Simulation summary

hybrid DFT (HSE06) gives Cr<sub>4</sub>Mg<sub>2</sub>CAs (space group P-3m1) (remark: doubtful) a volume of 16.8 Å³/atom. SOGGA11 predicts that Mn<sub>2</sub>NiMoO<sub>6</sub> (space group R3) (pressurized to 4 GPa) has a density of states within about 0.2 eV of the Fermi level of 0.534 states/eV per atom, a spin polarisation near the Fermi level of -47.73 % and a largest spin moment on one atom of 3.940 μB. r²SCAN+rVV10 predicts that Ti<sub>4</sub>PtS<sub>10</sub> (space group C2/m) ((001) in-plane biaxial strain of +1%) has a longest distance from Ti to its first shell of neighbours of 2.442 Å and a strain normal to the (001) plane of -0.680 %. HSE06+D3(BJ) gives Ge<sub>2</sub>S<sub>3</sub>Se (space group Pm) (remark: doubtful: it includes the strain energy of another functional's geometry) a formation energy of -0.33 eV/atom. DD-r²SCANH predicts that moganite (SiO2) (space group C2/c) (+1.5% uniaxial strain along [100]) has a computed band gap of 10.32 eV. Experiment gives unstrained SiO2 (quartz, P3121) a band gap of 9.0 eV (approximate). hybrid DFT (HSE06) gives In<sub>5</sub>AlP<sub>6</sub> (space group Pm) a formation energy of -0.38 eV/atom. rev-vdW-DF2 gives β-Zr (space group Im-3m) a density of states within about 0.2 eV of the Fermi level of 1.679 states/eV per atom and a mean Fermi velocity of 4.278 10⁵ m/s. DFT (LDA) predicts that SrInN (space group P4/nmm) has a formation energy of -0.90 eV/atom.